## clean bixbyite Y₂O₃(111) surface, Cl atom (in Cl3Hf; bonded to Hf) of reacted HfCl4 (split into Cl3Hf (on O and Y) and Cl (on Y)), coverage 0.52 per nm²
r²SCAN+rVV10 results
remark: other products may be lower
bond length Cl-Hf: 2.37 Å
height above the adsorbate-free surface's top heavy atom: 2.9 Å